BaCaIrZn6 (P3m1, no. 156) by LDA+U => density of states within about 0.2 eV of the Fermi level 0.446 states/eV per atom